Calculated properties

1. La3YSc4O12 (Pm), neutral O vacancy: r2SCAN meta-GGA change in total supercell magnetisation on introducing a vacancy 0.00 Bohr magnetons
2. monoclinic Cu₂HgSnSe₂S₂ (C2), neutral missing copper atom: r2SCAN+rVV10 change in total supercell magnetisation on introducing a vacancy 0.00 Bohr magnetons
3. orthorhombic CaTm₂S₄ (calcium thulium sulfide) (Pnma), neutral missing sulfur atom: r2SCAN meta-GGA (remark: 4f moments left out) change in total supercell magnetisation on introducing a vacancy 0.94 Bohr magnetons
4. ZrGeTe4 (Cmc21), neutral Ge vacancy: r2SCAN+rVV10 change in total supercell magnetisation on introducing a vacancy 0.00 Bohr magnetons
5. hexagonal TaMnGe (tantalum manganese germanide) (P-62m), neutral missing manganese atom: r2SCAN meta-GGA change in total supercell magnetisation on introducing a vacancy 3.27 Bohr magnetons
6. rhombohedral MnSc₃O₆ (manganese scandium oxide) (R-3), neutral missing oxygen atom: r2SCAN meta-GGA change in total supercell magnetisation on introducing a vacancy 2 Bohr magnetons
7. rhombohedral Sc₃VO₆ (scandium vanadium oxide) (R-3), neutral missing oxygen atom: r2SCAN meta-GGA change in total supercell magnetisation on introducing a vacancy 2 Bohr magnetons
8. tetragonal Ag₂CuTaTe₄ (silver copper tantalum telluride) (P-42m), neutral missing tellurium atom: r2SCAN meta-GGA change in total supercell magnetisation on introducing a vacancy 0.00 Bohr magnetons
9. spinel magnesium gallate (Fd-3m), neutral missing oxygen atom: r2SCAN meta-GGA change in total supercell magnetisation on introducing a vacancy 0.00 Bohr magnetons
10. V2SiC (P63/mmc), neutral Si vacancy: r2SCAN meta-GGA change in total supercell magnetisation on introducing a vacancy 0.00 Bohr magnetons
11. Hg2Ir2O7 (Fd-3m), neutral O vacancy: r2SCAN meta-GGA change in total supercell magnetisation on introducing a vacancy -6.52 Bohr magnetons
12. MgInCrSe4 (Imma), neutral Cr vacancy: r2SCAN meta-GGA change in total supercell magnetisation on introducing a vacancy 4 Bohr magnetons